Simulation summary

crystal; symmetry; case; theory; remark; result
amorphous SiO2 with 4.1 OH per nm²; -; "band of the bend of OH bonded to Si (mixed with the motion of the slab's own bonds; the lower in wavenumber of 2 such; one mode per cell) at the reacting site before the step O-H* + Si2Cl6 → O-Si(SiCl3)Cl2* + HCl (SiCl3 = trichlorosilyl), 1.5 nm² cell"; DFT-PBEsol; "not checked against measurements; one small patch, and a learned potential made the glass; less sure, as it couples to atoms that were held"; integrated IR absorption intensity per cell, polarised along the surface normal 21 km/mol
Sc–N bond cleavage in ScCl2(H2O)-NHSc(OH)2(H2O) (a cluster model of ScN) by HF2⁻ in aqueous solution; -; 3 further explicit waters, etchant at 1 mol/L, a path on which the metal first binds the new group; r2SCAN-D4/SMD//B3LYP-D4; "this method missed its lab check; includes the metal's uptake of water; the metal may hold too few waters; forms with a further bridge, which can be much lower, were left out"; "Gibbs energy change ΔG for forming the prereaction complex from the separated reactants at 25 °C -99.9 kJ/mol; activation free energy from the separated reactants to the first transition state (Sc–F bond formation) at 25 °C -65.3 kJ/mol; free energy of intermediate 1 (bond not yet cleaved, new ligand other than water bound to the metal) at 25 °C with respect to the separated reactants -137.3 kJ/mol; free energy of the second transition state (formation of the Sc–F bond) relative to the isolated reactants at 25 °C -99.3 kJ/mol; G(INT2) − G(separated reactants) at 25 °C (bond intact, new non-aqua ligand on the metal) -159.5 kJ/mol; Gibbs energy ΔG of the post-reactive complex relative to the reactants at infinite separation (25 °C) -228.0 kJ/mol"
the reaction CH3C(O)2CHCO* → CH3C(CH)(O)O* + CO* on Ir(100); -; -; rev-vdW-DF2; -; "C···C distance in the TS, breaking bond 1.70 Å; imaginary frequency of the transition state (magnitude, rigid slab) 311 cm-1; net adsorbate charge at the transition state from Bader analysis -1.00 e; ZPE correction to the forward barrier -0.06 eV"
zinc-blende GaP; F-43m; Ir on Ga's site, net spin 0 μB at charge 0 and 1 μB at charge -1, in a metastable form at charge -1; DFT (r2SCAN); the spin is unsure; "configuration coordinate displacement ΔQ for the 0/-1 transition 2.54 amu^½ Å; largest shift in atomic position between the relaxed 0 and -1 charge states 0.11 Å"
an O vacancy in amorphous InGaZnO4 of low density (5.24 g/cm³); -; 168-atom sample no. 3; r2SCAN + transition-state theory; "a learned potential made the glass; not checked against measurements; corrected for the glass's own relaxation"; "diffusion activation energy of the defect (charge state +2, 100–400 °C) 1.42 eV; lg(D_0 / cm² s⁻¹), charge state +2, Arrhenius fit over 100–400 °C -0.3"
amorphous ZrO2 on amorphous Al2O3; -; "O atom (bonded to 3 Zr at 2.12 to 2.21 Å; 1.9 Å from the defect's centre; 3.3 Å into the amorphous ZrO2 from the interface) at an O vacancy (charge 0; 4.2 Å into the amorphous ZrO2 from the interface) in a stack"; hybrid DFT (HSE06); "one small model of the interface; includes a wider rearrangement of the stack"; q_IAO(O) in the ground state -0.82 e
aqueous oxidation of the Ge-Si bond of Ge(OH)2-Si on an edge of a ten-atom cage cut from silicon and capped with H, as on a (100) face, with Si elsewhere (a cluster model of SiGe) by peracetic acid; -; 3 further explicit waters, etchant at 1 mol/L, an alternative to the lowest path found, multistep oxidation; r2SCAN-D4/SMD//B3LYP-D4; "this method missed its lab check; ωB97M-V's barriers for Ge and SiGe are far above those from measured etch rates"; Gibbs energy of activation at 25 °C taken as the largest increase from the reactants or any preceding minimum 53.7 kJ/mol
the reaction Al(CH3)I2* → Al(CH3)I* + I* on Al/Cu-terminated η2-CuAl(001) (axes b < c < a); -; -; harmonic transition-state theory on rev-vdW-DF2; "this method missed its lab check on barriers; the saddle has no imaginary mode on a rigid slab"; "decadic logarithm of the forward rate coefficient in s⁻¹ at 200 °C 9.1; decadic logarithm of the forward rate coefficient in s⁻¹ at 300 °C 9.7; decadic logarithm of the forward rate coefficient in s⁻¹ at 400 °C 10.2; log10 of the reverse rate constant in s⁻¹ at 300 °C, per site at unit coverages 10.1; log10 of the fraction of gas-phase collisions with the surface that lead to reaction at 300 °C 0.0"